Computed values

PBE predicts that Co2CSe (Pmn21, #31) has a ΔH_f of 0.18 eV/atom.
PBE predicts that Ni substituting for Li (4-fold site) in Li4NI (R-3m) (25% Ni) has a net magnetic moment of the simulation cell (spin only) of 1 μB and a largest local spin magnetic moment μ_spin of 0.732 μB.
optB88-vdW predicts that the (11-20) facet of InGaN2 (R-3m, #166) (4.7 Å thick) (remark: doubtful: it includes the strain energy of another functional's geometry) has a surface energy of 1.69 J/m2.
PBE+D3(BJ) predicts that an ultrathin sheet of BiSb3Te6 (Cm, #8) (2-layer slab) has an ionization energy of 4.72 eV.
PBE gives the (100) facet of PdNiSi2 (P21, #4) (9.0 Å thick) (remark: doubtful: it includes the strain energy of another functional's geometry) a surface energy of 0.76 J/m2.
r²SCAN gives La3Y3TaNbO14 (P1, #1) a calculated density of 6.361 g cm⁻³, an average distance from each atom to its closest neighbor of 2.106 angstrom, a length of lattice vector a of 6.543 angstrom, a b-axis length of 6.573 angstrom, a unit-cell edge length c of 7.646 angstrom and an average distance d_avg from Ta to the 6 nearest atoms of 1.989 angstrom.
PBE predicts that the (001) surface of rock-salt PbTe (Fm-3m) (16.1 Å film) (remark: doubtful: it includes the strain energy of another functional's geometry) has a surface energy of 0.16 J/m2.
PBEsol gives the (100) facet of Ni2Cu5 (C2/m, #12) (12.3 Å thick) a theoretical E_gap of 0.00 eV.
PET-OMat-S (machine-learned potential) gives the (001) surface of Ir2Al9 (P21/c) (8.7 Å film) a surface energy of 1.54 J/m2.
rSCAN predicts that a thin film exposing the (10-10) face of Nb2C (thickness ≈ 8 Å) has a work function of 3.38 eV.
HSE06 predicts that Al4B4N4As3P (P-6m2, #187) (remark: doubtful: it includes the strain energy of another functional's geometry) has an enthalpy of mixing ΔH_mix from the P-6m2 end members AlBNAs and AlBNP of -3.091 meV atom⁻¹.
PBE predicts that HfSnS4 (Imma, #74) has an effective mass of electrons of 0.18 m_0.
PBE gives the (111) facet of Ag (12.0 Å thick) an average distance from each atom to its closest neighbor of 2.922 angstrom, a height difference between the highest and lowest nuclei in the film of 9.537 angstrom and a closest atom–atom distance of 2.917 angstrom.
PET-OMat-S+D3(BJ) (machine-learned potential) predicts that the (10-10) facet of InN (9.3 Å thick) has a surface energy of 1.49 J/m2.
r²SCAN predicts that Sn at the Ge position in MgCoGeO4 (Imma, #74) (substituted fraction x = 1/4) has a net magnetic moment of the simulation cell (spin only) of 0.000 μB and a largest local spin magnetic moment μ_spin of 2.434 μB.
PBE0@PBE gives a neutral Sn-on-Cd antisite in CdSnF6 (R-3) (32-atom cell) a theoretical widest DOS gap near the Fermi level E_F of 4.203 eV and a theoretical energy gap between occupied and unoccupied states of 4.203 eV.